Calculated properties

[rev-vdW-DF2] decomposition of surface-bound N2H4 to surface-bound NH2NH and H on Mo(321) with 10.8 coadsorbed F atoms per nm², periodic surface cell of 1.11 square nanometres (remark: this method missed its lab check on clean surfaces' barriers; the layer rearranges into a higher form than its reference, and a lower one may exist): activation barrier from the adsorbed reactant = 0.82 eV
[r²SCAN+rVV10] MgSiO3 (amorphous), one Kr atom, at one cell's bottleneck, in a ring of 4 Mg, 3 Si and 7 O atoms, centred 1.56 Å from the nearest atom of the undisturbed glass, closest contact Kr to O 2.58 Å, at the transition state (remark: a learned potential made the glass; bonds of the glass change; a lower path may be missing): harmonic wavenumber of the guest with the glass held still (highest mode) = 220 cm-1, harmonic wavenumber of the guest with the glass held still (2nd highest mode) = 110 cm-1
[HSE06 on r²SCAN+rVV10 geometries] polar Pca2₁ phase of Hf0.5Zr0.5O2 with 6.25 cat.% Y and 6.25 cat.% Ta, in-plane lattice fixed to the polar phase's (001) plane at -2% biaxial strain, most stable orientation of this phase, one Hf14Zr14Y2Ta2O64 special quasirandom structure (remark: not checked against measurements): energy relative to the polar Pca21 film = -26.5 meV per formula unit
[CCSD(T)//ωB97X-D3(BJ)] gas-phase dissociation SnMe2(OMe)2 → SnMe2(OMe) + OCH3 (remark: not checked against measurements): bond dissociation energy at 0 K = 3.60 eV
[r²SCAN on HSE06 geometries] tetragonal SrTiO3 (I4/mcm), Os_Ti, charge +1, spin 3/2, about C1 symmetry, nucleus: O with 2 Ti at 1.87 to 2.04 Å and 2 Sr at 2.69 to 2.70 Å, 4.3 Å from the atom with the most spin (remark: some of the distortion may be the host's own; in a test radical the isotropic part was over 25% off the all-electron value): isotropic ¹⁷O hyperfine coupling a = -0.52 MHz, axial ¹⁷O hyperfine coupling b (A∥ = a + 2b) = -0.54 MHz
[rev-vdW-DF2] reaction Cu(cyclo[CH2CH2CHCHCH2CHCHCH])(hfac)* → Cu(hfac)* + cyclo[CH2CH2CHCHCH2CHCHCH]* on Al/Cu-terminated θ-CuAl2(101), hfac: hexafluoroacetylacetonate (remark: this method missed its lab check; a bond is so stretched that an adsorbate may be little more than its pieces): activation barrier from the adsorbed reactant = 0.29 eV
[rev-vdW-DF2] Ir(MeCp)(cod) adsorbed on Ir(100), cod: 1,5-cyclooctadiene (remark: this method missed its lab check on binding energies): harmonic free energy of adsorption at 10 Pa (200 °C) = -0.33 eV, harmonic free energy of adsorption at 10 Pa (300 °C) = -0.04 eV, harmonic free energy of adsorption at 10 Pa (400 °C) = 0.24 eV
[DFT-HSE06] β-Ga2O3 (C2/m), Si_Ga-Be_Ga associate, most stable configuration of each charge state (remark: the supercell may bias an open shell's anisotropy; not checked against measurements): slope of the formation energy with tensile biaxial strain in the (001) plane (charge +1, Fermi level at the valence band top) = 205 meV/%, slope of the formation energy with tensile strain under uniaxial stress along [100] (charge +1, Fermi level at the valence band top) = 37 meV/%
[LAK on r²SCAN geometries] amorphous In-Ga oxide (In:Ga = 3:1), O atom (bonded to 3 In and 1 Ga; 3.81 Å from the defect) at interstitial H (charge -1; as H on metal; nearest metals In at 1.9 Å, In at 1.9 Å, In at 2.4 Å, In at 3.1 Å and In at 3.2 Å) (remark: such values missed their lab check; a learned potential made the glass; usually not the lowest form at this charge): quadrupole coupling C_Q of ¹⁷O = -1.75 MHz
[r²SCAN+rVV10 with HSE06 band edges] hexagonal MoTe2, Na_Mo, at the chemical-potential limit giving the lowest formation energy, Δμ(Na) = -1.61 eV, Δμ(Mo) = -0.75 eV (elemental references) (remark: not checked against measurements): formation energy with Fermi level at valence band top (charge +1) = 3.83 eV, formation energy with Fermi level at valence band top (charge 0) = 3.94 eV, formation energy with Fermi level at valence band top (charge -1) = 4.36 eV, formation energy with Fermi level at valence band top (charge -2) = 5.06 eV, formation energy with Fermi level in mid gap = 3.76 eV
[DFT-HSE06] baddeleyite-type HfO2, H_i-Y_Hf associate, most stable configuration of each charge state (remark: not checked against measurements): lowest principal value of the elastic dipole (positive if it expands the crystal) (charge 0) = 5.8 eV, middle principal value of the elastic dipole (positive if it expands the crystal) (charge 0) = 9.6 eV, highest principal value of the elastic dipole (positive if it expands the crystal) (charge 0) = 14.9 eV
[rev-vdW-DF2//r²SCAN+rVV10] α-quartz SiO2 (10-10) slab, vicinal silanol coverage 7.6 nm⁻², etch step (*O)3Si(OH) + HF(g) + H2O(g) → (*O)3SiF + H2O(g) + H2O(g) (HF replacing OH, with H2O as the proton's relay), lateral cell size: 1.31 nm² (remark: not checked against measurements): co-adsorption energy of both molecules before reaction (negative if bound) = -1.35 eV, reaction energy (from the separated reactants to the separated products) = 0.08 eV, reaction energy (from the separated reactants to the adsorbed products, before desorption) = -1.28 eV, desorption energy of both gaseous products = 1.36 eV
[r²SCAN+rVV10] GaN(10-10), with one NH2 on each top Ga and one H on each top N, etch step *Ga + *NH2 + HCl(g) → *Ga-Cl + NH3(g) (HCl turning NH2 into NH3), 0.99 nm² cell: change in the cell's outward dipole (after the step, with any gaseous product gone, from the surface before the step) = -0.21 e Å
[LAK on r²SCAN geometries] amorphous In-Ga-Zn oxide (In:Ga:Zn = 10:1:1), O atom (bonded to 3 In; 2.81 Å from the defect) at an O vacancy holding one H (charge -1; as H on metal; the missing O was bonded to 3 In; nearest metals In at 1.8 Å, In at 2.2 Å, In at 2.2 Å, In at 2.9 Å and In at 3.6 Å) (remark: such values missed their lab check; a learned potential made the glass; it may ionize in a larger cell; metals trap two of the electrons, and in HSE06 such forms are almost never as stable as charge +1): quadrupole coupling C_Q of ¹⁷O = 5.55 MHz
[PBEsol ΔSCF on r²SCAN+rVV10 geometries] bare CoSi2(111), ending in a Si-Co-Si trilayer, Cl atom (bonded to W, and to Si of the surface; one of 2 alike) of intact adsorbed WOCl4, coverage 0.91 per nm² (remark: not checked against measurements; partly dissociated, with a bond stretched by over 18%; at best metastable, as a reacted form is lower): core-level Cl 2p3/2 binding-energy shift (relative to Cl bonded to W in gaseous WOCl4, after adding the adsorbate-free surface's work function) = -2.04 eV
[r²SCAN-D4/SMD//B3LYP-D4] silicon–chlorine bond cleavage by HF in aqueous media on a halogen-etched silicon surface modeled as a Si(SiH3)3–Cl cluster, 2 additional explicit H₂O, etchant at 1 mol L⁻¹, associative reaction path (remark: this method missed its lab check): Gibbs energy barrier at 25 °C (largest rise from the reactants or any minimum reached first) = 59.4 kJ/mol, log10 of the Eyring rate per bond in s⁻¹ (25 °C, 1 mol/L of etchant) = 2.4
[RPBE//rev-vdW-DF2] NiCl2_ad on the NiAl(110) facet terminated by both Al and Ni and already bearing CH3 at a surface density of 7.5 nm⁻², periodic surface cell of 0.94 square nanometres (remark: the same calculation in rev-vdW-DF2 missed its lab check on clean surfaces; the layer rearranges into a higher form than its reference, and a lower one may exist; the layer has a lower arrangement that the search missed): adsorption energy (negative if bound) = -0.58 eV, change in adsorption energy from the clean surface (positive if weaker) = 1.42 eV
[HSE06 on r²SCAN+rVV10 geometries] ZrO2 (Pca2₁), +3% biaxially strained (011) film, homogeneous polarization reversal by polar/spacer layer interchange (remark: not checked against measurements): switching barrier = 36.7 meV per formula unit
[LAK on r²SCAN+rVV10 geometries] 2H-stacked MoS2 (P63/mmc) in which chlorine substitutes for 1.56% of the sulfur atoms (impurity density 5.8×10²⁰ cm⁻³), bulk layered material, dopants in the neutral charge state, periodically repeated, pristine-host r2SCAN+rVV10 cell, Cs (m) point symmetry at the dopant site, without SOC (remark: not checked against measurements; another form is close in energy, and other methods may prefer it): calculated mean energy of the majority-spin impurity band in the gap (above the valence band edge) = 0.57 eV, calculated bottom of the majority-spin impurity band in the gap (above the valence band edge) = 0.53 eV, calculated top of the majority-spin impurity band in the gap (above the valence band edge) = 0.61 eV, filling of the majority-spin impurity band in the gap = 100 %, share on Cl of the majority-spin impurity band in the gap = 9 %, share on Cl's neighbors of the majority-spin impurity band in the gap = 63 %
[DFT-r2SCAN] NbSi2 (P6222), Cr_Nb, chemical-potential range limited by precipitation of the pure elements or by vacancies forming spontaneously, without other compounds as competing phases (remark: not checked against measurements): solution energy (Nb-rich, Cr from bulk Cr) = 1.58 eV, solution energy (Si-rich, Cr from bulk Cr) = -0.02 eV
[HSE06 on r²SCAN geometries] amorphous In-Ga-Zn-O (In:Ga:Zn = 3:1:2), Zn atom (bonded to 4 O and 1 H; to 6 O without the defect; 1.92 Å from the defect) at an O vacancy holding one H (charge -1; as H on metal; the missing O was bonded to 1 In and 3 Zn; nearest metals Zn at 1.7 Å, Zn at 1.9 Å, In at 2.0 Å, Zn at 2.1 Å and Zn at 3.3 Å) (remark: such values missed their lab check; a learned potential made the glass; it may ionize in a larger cell; metals trap two of the electrons, and in HSE06 such forms are almost never as stable as charge +1): quadrupole coupling C_Q of ⁶⁷Zn = 24.2 MHz
[DFT-PBEsol] polar orthorhombic (Pca21) ZrO2 with Pr on 6.25% of the cation sites and compensating vacancies on 1.56% of the O sites, fully relaxed at zero stress, one Zr30Pr2O63 special quasirandom structure, uniform switching path that exchanges the polar and spacer layers (remark: not checked against measurements): switching barrier = 33.2 meV per formula unit, energy of the reversed state relative to the start, with the dopants left in place = 22.2 meV per formula unit, spontaneous polarization (half the charge switched along c) = 46.6 μC/cm²
[DFT-r2SCAN] amorphous In-Ga-Zn-O (In:Ga:Zn = 2:1:3), O atom (neighbours Zn at 1.94 Å (which has 4 O), Zn at 2.00 Å (4 O), In at 2.14 Å (5 O), Zn at 2.18 Å (4 O); 2.32 Å from the defect) at an O vacancy holding two H (charge 0; as two H on metals; the missing O was bonded to 3 In and 1 Zn; nearest metals In at 2.0 Å, Zn at 2.3 Å, In at 2.5 Å, In at 2.5 Å and Zn at 2.6 Å) (remark: not checked against measurements; a learned potential made the glass; with the core hole its sign may differ): initial-state O 1s binding-energy shift (relative to its element's mean in the defect-free film) = -0.24 eV, initial-state O 1s binding-energy shift (relative to the same atom without the defect) = 0.51 eV
[HSE06 on r²SCAN geometries] amorphous InZnO_x (In/Zn = 5/1), O atom (bonded to 3 In and 1 Zn; 3.51 Å from the defect) at interstitial H (charge -1; as H on metal; nearest metals In at 1.9 Å, In at 2.0 Å, Zn at 2.7 Å, In at 2.9 Å and In at 3.5 Å) (remark: such values missed their lab check; a learned potential made the glass; usually not the lowest form at this charge; includes a lasting rearrangement of the glass): quadrupole coupling C_Q of ¹⁷O = -2.74 MHz
[DFT-r2SCAN] ordered Hf0.5Zr0.5O2 (Pc), Sr_Hf-C_O associate, alloy with ordered site occupancies, energetically preferred defect structure taken separately for each charge (remark: not checked against measurements): relaxation volume (charge -1, Fermi level at the valence band top) = 17.1 Å³, relaxation volume (charge -1, Fermi level at the conduction band bottom) = 15.0 Å³
[ωB97M-V/SMD//B3LYP-D4] first transition state in the aqueous cleavage of the Ge-Ge bond of GeH(OH)2-GeH3 (a cluster model of germanium) by acid hydrolysis with H3O⁺, 3 further explicit waters, etchant at 1 mol/L, direct path with no adduct; at this point: Ge-O forms, Ge-Ge breaks and H transfer: Ge-Ge Wiberg bond order (bond to the leaving group) = 0.14, intrinsic atomic orbital charge on the central Ge = 1.46 e, intrinsic atomic orbital charge on the leaving Ge = -0.38 e, Ge-O Wiberg bond order (forming bond) = 0.69
[DFT-r2SCAN] Mo2C (Pbcn), Sb_Mo, chemical-potential range limited by precipitation of the pure elements or by vacancies forming spontaneously, without other compounds as competing phases (remark: not checked against measurements): solution energy (Mo-rich, Sb from bulk Sb) = 4.08 eV, solution energy (C-rich, Sb from bulk Sb) = 3.82 eV
[r²SCAN molecular dynamics] bare In0.5Ga0.5As(110) slab, recoil ejection of In from the surface, In atom 0.71 Å below the topmost atom, with 3 In-As bonds to the surface, 6.059 eV recoil along the outward surface normal, 1.46 nm² cell, 0 K, single trajectory: rise of the In (at 147.81 fs) = 3.55 Å, rise of the In (at 179.23 fs) = 4.09 Å, rise of the In (at 208.63 fs) = 4.53 Å, rise of the In (at 244.63 fs) = 5.01 Å
[LAK on r²SCAN geometries] amorphous In-Zn oxide (In:Zn = 1:2), O vacancy holding one H (charge 0; with one electron trapped on metals) (remark: not checked against measurements; a learned potential made the glass; such forms are almost never the stable ones; most sites may ionize in a larger cell): standard deviation of the whole ESR pattern from In, Ga and H hyperfine splittings (mean over 9 sites) = 189.9 mT, standard deviation of the whole ESR pattern from In, Ga and H hyperfine splittings (lowest of 9 sites) = 4.9 mT, standard deviation of the whole ESR pattern from In, Ga and H hyperfine splittings (highest of 9 sites) = 602.8 mT, scatter (1σ) of the standard deviation of the whole ESR pattern from In, Ga and H hyperfine splittings (over 9 sites) = 189.3 mT
[r²SCAN on r²SCAN+rVV10 geometries] hydroxyl-terminated α-Al2O3(0001) at a bridging OH coverage of 15.3 nm⁻², surface O atom (bonded to 2 Al, and to Si of the adsorbate; level with the adsorbate-free surface's top heavy atom; one of 2 alike) beside the adsorbed product of the step O-H* + O-SiHCl2* → (O)2SiHCl* + HCl (earlier: SiHCl3 binds at O-H and loses Cl as HCl), areal coverage of 0.73 per square nanometer (remark: the product may have lower forms): Bader charge of O (ground state) = -1.64 e, Bader charge of O (with the core hole, counting its charge) = -0.94 e, range of the initial-state O 1s shifts over the like atoms (highest less lowest) = 0.12 eV
[transition-state theory with Eckart tunneling on ωB97M-V//ωB97X-D3(BJ)] gas-phase conversion of Ga(CH3)2I to Ga(CH3)I2 via protonolysis by HI with release of CH4 (remark: this method missed its lab check on rates): log10 of the rate constant in cm³ molecule⁻¹ s⁻¹ (100 °C, high-pressure limit) = -19.7, log10 of the rate constant in cm³ molecule⁻¹ s⁻¹ (200 °C, high-pressure limit) = -18.3, log10 of the rate constant in cm³ molecule⁻¹ s⁻¹ (300 °C, high-pressure limit) = -17.4, log10 of the rate constant in cm³ molecule⁻¹ s⁻¹ (400 °C, high-pressure limit) = -16.7
[r²SCAN+rVV10] polar orthorhombic (Pca21) Hf0.5Zr0.5O2 with La on 12.5% of the cation sites and compensating vacancies on 3.12% of the O sites, ε = 0% (biaxial), (111) film, Hf14Zr14La4O62 SQS supercell, uniform P reversal, oxygen moving across the cation planes via a Pbcm structure (remark: includes an atom's hop to another site): mean travel of the anions relative to the cations = 0.815 Å, effective charge of an anion over its travel = -2.01 e